Calculated properties

Within r2SCAN+rVV10, SiC in R-3m is found to have a formation energy from the elements of 0.57 eV atom⁻¹. Experiment gives SiC (phase not stated) a formation enthalpy of -15.2 kcal/mol.